Computed values

We ran DFT-LDA on Ga4N2AsSb (P3m1) and found that its density of electronic states g(E) within roughly 0.2 eV on either side of the Fermi level is 0.205 states/eV per atom.
We ran r2SCAN meta-GGA on Mg2CdZnO4 (P3m1) (+2.4% biaxial strain in the (0001) plane, other dimensions held) and found that its hole conductivity effective mass (directional harmonic mean) is 1.085 m0, its energy difference ΔE with respect to the unstrained lattice is 11.83 meV atom⁻¹ and its direction-averaged in-plane stress σ$_{ip}$ (positive for tension) is 5.828 GPa.